Calculated properties

At the GW (G₀W₀@PBE) level, ZnSiN2 (space group P3m1) (+1.6% uniaxial strain along [1-100]) shows a calculated E$_{g}$^dir of 1.599 eV.